With LDA, we obtain for the point defect V_Ga^0 (site 2 of 4) in trigonal Ga2ScN3 (P3m1) (calculated in a cell of 48 atoms) a mean outward shift of the defect site's first shell of neighbours of 0.232 Å and a largest shift of a host atom of 0.244 Å.